{"formula": "rocksalt SnSb", "xc": "PBEsol, Reuss's bound at 300 K", "Reuss bulk modulus at 300 K by PBEsol [GPa]": 55}